First-principles data

PuRh3 [Pm-3m] was studied in HSE (remark: doubtful: the cells may be in different spin or electronic states, so their differences needn't come from the stated change), where its D(E) averaged from about 0.2 eV below to about 0.2 eV above EF equals 1.648 states/eV per atom and its avg. Fermi velocity vF equals 2.995 10⁵ m/s.